Q: What does HSEsol give for monoclinic C₄HfNb₅ (space group C2/m)?
A: The DOS within ~0.2 eV of EF is 0.290 states/eV per atom.